Calculated properties

## chalcopyrite CuGaTe2
the study of doping limits (r2SCAN, against HSE06's band edges) results
n-type Fermi-level pinning position below the conduction band edge: 0.608 eV
p-type pinning level E_pin − E_VBM: -0.38 eV

## La2BeGa2O7 (P-421m)
the study of doping limits (r2SCAN, against HSE06's band edges) results
n-type Fermi-level pinning position below the conduction band edge: 1.43 eV
p-type pinning level E_pin − E_VBM: 2.42 eV

## orthorhombic AgCuIn2Sn2S8 (Imm2, no. 44)
the study of doping limits (r2SCAN+rVV10, against HSE06's band edges) results
n-type Fermi-level pinning position below the conduction band edge: -0.16 eV
p-type pinning level E_pin − E_VBM: 0.71 eV

## orthorhombic InGaS3 (Cmc2_1, no. 36)
the study of doping limits (r2SCAN+rVV10, against HSE06's band edges) results
n-type Fermi-level pinning position below the conduction band edge: -0.17 eV
p-type pinning level E_pin − E_VBM: 0.66 eV

## cubic ordered Hg0.25Cd0.75Te (P-43m, no. 215)
the study of doping limits (r2SCAN+rVV10, against HSE06's band edges) results
n-type Fermi-level pinning position below the conduction band edge: -0.13 eV
p-type pinning level E_pin − E_VBM: -0.15 eV

## tetragonal Ag2CdSiTe4 (I-42m, no. 121)
the study of doping limits (r2SCAN, against HSE06's band edges) results
n-type Fermi-level pinning position below the conduction band edge: 0.59 eV
p-type pinning level E_pin − E_VBM: 0.07 eV

## orthorhombic TiSnO4 (Cmmm, no. 65)
the study of doping limits (r2SCAN, against HSE06's band edges) results
n-type Fermi-level pinning position below the conduction band edge: -0.31 eV
p-type pinning level E_pin − E_VBM: 1.10 eV

## monoclinic RbCuPdS5 (P2_1/m, no. 11)
the study of doping limits (r2SCAN+rVV10, against HSE06's band edges) results
n-type Fermi-level pinning position below the conduction band edge: 0.74 eV
p-type pinning level E_pin − E_VBM: 0.01 eV